Compound & Symmetry & System & Method & Result & experiment \\
\hline
OsSb2O6 & C2/c & - & HSE06 hybrid DFT & net moment 0.00 μB per atom & - \\
Heusler Ru2MnGa (111) surface & - & - & r2SCAN meta-GGA & surface energy 2.83 J/m² & - \\
rock-salt MnO & Fm-3m & - & HSE06 hybrid DFT & theoretical least direct gap 3.66 eV & - \\
copper iron gallium sulfide (Cu2FeGaS4) & I-42m & - & HSEsol & energy of formation -0.64 eV per atom & - \\
bismuth oxide (Bi2O3) & P6_2 & - & DD-RSH-CAM with spin-orbit coupling & theoretical band gap 3.82 eV & Bi2O3 (phase not stated): band gap 2.8 eV (300 K, direct) \\
Ni-Pd-Au compound Ni2Pd2Au & P-3m1 & (01-12)-oriented surface & r2SCAN meta-GGA & surface energy 1.38 J/m² & - \\
copper manganese telluride (CuMn2Te2) & P4mm & - & r2SCAN meta-GGA & largest atomic moment 4.01 μB; magnetisation 0.00 T; size of the spin polarisation at Fermi level 0.00 %; lead of parallel spins over the best other order -110 meV per magnetic atom & - \\
CaPbSnGeTe4 & Pmmm & - & r2SCAN+rVV10 & density 6.29 g/cm³; energy above competing phases 58 meV/atom; cohesive energy 3.49 eV/atom; states at Fermi level 0.01 per eV per atom & - \\
Sc3BSe6 & P-1 & - & r2SCAN+rVV10 & theoretical band gap 1.07 eV & - \\
SrCaFe(PO4)2 & P-1 & - & r2SCAN+U & theoretical least direct gap 3.31 eV & - \\
indium titanium tungsten nitride (In8Ti7W9N16) & P4/nmm & no spin & r2SCAN meta-GGA & theoretical band gap 0.00 eV & - \\
NiAs-type PdTe & - & - & r2SCAN meta-GGA & shear modulus 20 GPa; Young's modulus 56 GPa & - \\